DFT results

GFN1-xTB (tight binding) gives AsIn₆P₅ (space group C222) (+1% biaxial strain parallel to (001)) a cell volume per atom of 27.0 A^3/atom. DFT (r2SCAN) gives MgO₆ReSr₂ (space group Fm3̄m) a net magnetization of 0.10 Bohr magnetons per atom. rVV10 predicts that O₆SnSr₂Ti (space group P4/mmm) has a VRH shear modulus G of 96.87 GPa and an isotropic Young's modulus in the Voigt–Reuss–Hill (VRH) scheme of 241.5 GPa. DFT-PBE gives wurtzite SiGe (space group P63mc) (-0.8% biaxial strain in the (0001) plane) a min. optical phonon freq. at Γ (imag. as negative) of 70.20 1/cm. r²SCAN0 gives BaLa₂O₆Ti (space group R32) (pressure: 2 GPa) a calculated Eg^dir of 4.574 eV. DFT-PBEsol gives γ-CuBr (space group F-43m) (+3% biaxial strain in the (001) plane) a theoretical density of 5.401 g/cc, a mean nearest-neighbor separation of 2.432 Å, a minimum first-shell distance around Br of 2.432 Å, a d_max from Br to its first coordination shell of 2.432 Å and an ε⊥ (normal to the (001) plane) of -4.753 %. In experiments on unstrained CuBr (γ, F-43m), the density is 5.132 g/cm³ (289 K, pycnometry). PBEsol+D3(BJ) predicts that face-centered cubic barium has a compression modulus of 8 GPa. Measurements on Ba (bcc, Im-3m) find a bulk modulus of 10.3 GPa (298 K, annealed). r²SCAN+rVV10 gives AgBi₂ (space group R3̄m) a formation energy from the elements of 0.19 eV per atom.